We ran Boltzmann equation in PET-MAD, on a structure that the potential relaxed and DFT didn't on tetragonal Sr<sub>3</sub>Ge<sub>2</sub>O<sub>7</sub> in I4/mmm (temperature: 600) and found that its mean phonon thermal conductivity κ<sub>ph</sub> at 600 K from the Peierls-Boltzmann equation with a learned interatomic potential is 3.97 W m-1 K-1, its lattice thermal conductivity along the most conductive direction at 600 K from the Boltzmann transport equation with a machine-learned potential is 4.56 W m-1 K-1, its MLIP-BTE phonon thermal conductivity at 600 K, minimised over all directions is 2.79 W m-1 K-1, its ratio of κ<sub>L</sub> along the most conductive direction to that along the least conductive at 600 K (Boltzmann transport, ML interatomic potential) is 1.64, its average isotopically pure lattice thermal conductivity at 600 K (BTE, machine-learning potential) is 3.98 W m-1 K-1 and its average phonon linewidth as a percentage of frequency at 600 K from a BTE calculation with a machine learning potential (MLP) is 5.64 %.